Calculated properties

PBEsol at r²SCAN's lattice gives a nearest-neighbor B_Mg–Ti_Mg pair in MgO (charge +1, C1 symmetry, local vibrational mode: the 2nd highest of 4) (remark: its lab check passed, but had no case like this) a harmonic wavenumber of 1088 cm^-1.

r²SCAN molecular dynamics predicts that the recoil ejection of SiH from the surface of initially bare Si(111), with adatoms and rest atoms (2×2), then modified (added H: 2.6 per nm²) (individual trajectory after a 8.937 eV surface-normal kick toward the vacuum on SiH as a whole, linked to the slab by 3 Si–Si bonds, its Si located 2.86 Å below the uppermost atom, 1.54 nm² cell at 0 K) has a kinetic energy of the SiH centre-of-mass motion normal to the surface after 7.12 fs of 7.94 eV, a kinetic energy of the SiH centre-of-mass motion normal to the surface after 14.88 fs of 5.60 eV, a kinetic energy of the SiH centre-of-mass motion normal to the surface after 24.45 fs of 3.17 eV, a kinetic energy of the SiH centre-of-mass motion normal to the surface after 36.15 fs of 1.80 eV, a kinetic energy of the SiH centre-of-mass motion normal to the surface after 52.06 fs of 1.01 eV and a kinetic energy of the SiH centre-of-mass motion normal to the surface after 75.76 fs of 0.48 eV.

HSE06 gives a nearest-neighbor As_C–Cᵢ pair in diamond (C) (ground-state structure at each charge state q) (remark: the spin is unsure) a CTL (+1/0) referenced to the valence band edge, cell volume changed hydrostatically by -1.5% of 1.303 eV, a CTL (+1/0) referenced to the valence band edge, cell volume changed hydrostatically by +1.5% of 1.334 eV, an Ev-referenced +1/0 charge-state transition energy at -2% biaxial strain in the (001) plane, most favourable orientation of 1.049 eV, an Ev-referenced +1/0 charge-state transition energy at +2% biaxial strain in the (001) plane, most favourable orientation of 1.126 eV, an ε(+1/0) − E_VBM for the lowest-energy orientation under [110] uniaxial stress at -1% strain of 1.204 eV and an ε(+1/0) − E_VBM for the lowest-energy orientation under [110] uniaxial stress at +1% strain of 1.236 eV.

r2SCAN predicts that W replacing Sc at the coincidence interface of Al₃Sc(111) with O-terminated α-quartz SiO₂(0001) (A = 0.87 nm² per solute, coincidence lattice of 3:4 surface meshes, azimuthal rotation 30°, SiO₂ strained by 1.7% and 1.7%) (remark: not checked against measurements; an idealized interface, with no sites tried inside the SiO2; the partner has distorted; a lower structure may exist; the conductor would break within itself first; the fracture surfaces are metastable; the bare oxygen-rich face may have a lower form) has an E_seg,FS (substitutional site in bulk Al₃Sc, solute on the Al₃Sc fracture surface, negative if favourable) of -0.53 eV.

r²SCAN + dilute-defect thermodynamics gives MoSi2 in I4/mmm (0.2 at.% excess Mo) (remark: this method missed its lab check on diffusion in compounds; uses lower magnetic states in which it wasn't relaxed; may not be converged with the cell's size) an Ea = E_f + Em for diffusion in the ab plane mediated by Mo antisite-vacancy pairs at 300 °C, effective value of 1.27 eV.

HSE06 gives zinc-site vanadium in zinc-blende ZnS (remark: this method missed its lab check) a max. stable charge state q of 1 e and a lowest charge state that is stable of 0.00 e.

ωB97M-V/SMD//B3LYP-D4 predicts that the second transition state in the aqueous cleavage of the Si-O bond of Si(OH)3-OC(O)CH3 (a cluster model of deposited SiO2) by HF (3 further explicit waters, etchant at 1 mol/L, associative path; at this point: H transfer) has a Wiberg bond order (WBO) of the silicon–oxygen bond to the leaving group of 0.44, a central Si atomic charge (IAO) of 1.94 e and an IAO-derived partial atomic charge on the O being displaced of -0.66 e.

a mean-field microkinetic model on rev-vdW-DF2 (worse than guessing on published processes) gives thermal ALD of Ir on Ir(100) from IrCp(CO)2, then NH3 (doses: 10 Pa for 2 s then 100 Pa for 10 s, with 5 s purges) (remark: this model missed its lab check; the precursor already loosens a ligand as it lands; the model has no sink for the precursor's carbon, so any that stays limits growth; self-limited growth, with solid C favoured) a net GPC (Ir, 400 °C) of 0.85 atoms/nm².

HSE06 predicts that a-Y₂O₃/a-SiO₂ interface with a nearby oxygen vacancy (a-SiO₂ side, 4.3 Å from interface 1, site with 2 Si nearest neighbors, Fermi level at the valence band maximum of a-Y₂O₃, O₂ molecule reference) (remark: one site in one model; not checked against measurements) has a formation energy of the defect with charge q = +1 of 4.92 eV and a formation energy of the defect with charge q = 0 of 5.42 eV.

HSE06 predicts that a single H trapped at an O vacancy in amorphous In–Sn–O with an In:Sn cation ratio of 9:1 (mean across sites, EF at CBM, reservoirs ½O₂ and ½H₂) (remark: a learned potential made the glass; not checked against measurements; some of its traps are shallow in r2SCAN, and may ionise in a larger cell; at some sites another trap is over 1 eV lower) has a formation energy at charge -1 of 5.53 eV.

RPBE on r²SCAN geometries predicts that Znᵢ migration in Ti₂CN in I4₁/amd, tetragonal (ordered alloy) (remark: not checked against measurements) has a migration energy along [100] of 1.35 eV, a migration energy for three-dimensional diffusion of 1.60 eV and a highest saddle-point energy along the Zn diffusion path relative to bulk Zn of 9.16 eV.

HSE06 gives a nearest-neighbor Al_Zr–C_O pair in monoclinic ZrO₂ in P2₁/c, monoclinic (charge +2, spin 1/2, on the O site with 3 Zr at a mean 2.09 Å, about C1 symmetry, nucleus: O with 1 C at 1.34 Å and 2 Zr at 2.10 to 2.36 Å, 1.34 Å from the atom with the most spin) a ¹⁷O principal hyperfine coupling constant (smallest in magnitude) of 7.74 MHz, an intermediate-magnitude principal value of the ¹⁷O hyperfine tensor of 8.88 MHz, a ¹⁷O HFC principal value Aii (greatest in magnitude) of -47.6 MHz and a core-polarisation term of the isotropic ¹⁷O HFCC of 14.3 MHz.

r2SCAN gives an Sb atom inserted into amorphous W₆₄B₂₀N₁₆ (starting positions at the largest voids, after relaxation, mean over sites) (remark: this method missed its lab check; a learned potential made the glass; the glass settled further at some sites; other atoms move most in some hops; single hops understate the barrier to diffusion) a min Em (single hop) of 2.34 eV and an E_sol(TS) of the lowest-barrier hop, ref. bulk Sb of 4.77 eV.

G0W0@ωB97X-D3(BJ)//ωB97X-D3(BJ) predicts that gaseous B(OH) (name: hydroxoboron) (remark: not checked against measurements) has a binding energy of occupied level 4 counted down from the HOMO, degenerate levels counted once of 21.4 eV and a binding energy of occupied level 5 counted down from the HOMO, degenerate levels counted once of 34.1 eV.

HSE06-D3(BJ)//r²SCAN+rVV10 gives the reaction Co* + HfCl4(g) → [1 Hf in Co's place, with 2 Cl adsorbed]* + CoCl2(g) at a top Co atom (originally bonded to 5 O) on clean CoO(100) surface (1.42 nm² surface cell) (remark: not checked against measurements) a ΔE_rxn of the conversion of -1.94 eV.

r²SCAN+rVV10 predicts that polar orthorhombic (Pca21) Hf0.75Zr0.25O2 with Ge on 3.12% of the cation sites (stress-free, one quasi-random Hf23Zr8GeO64 cell) (remark: not checked against measurements) has a unit-cell parameter a of 5.252 angstrom, a lattice constant b of 5.019 angstrom and a c-axis lattice constant of 5.048 angstrom.